We ran r2SCAN meta-GGA on cleavage along a (111) plane doped with Se at Ir sites in Ir [Fm3̄m, cubic] (selenium sheet concentration 3.91/nm², equivalent to 1 in every 4 primitive planar cells, neutral supercell, split at an interlayer distance of 2.22 Å) (remark: not checked against measurements) and found that its change in the rigid work of separation per Se atom (from the pure crystal's) is -1.77 eV, its peak traction (in rigid separation) is 31.9 GPa and its relative change in the peak traction (from the pure crystal's) is -24.8 %.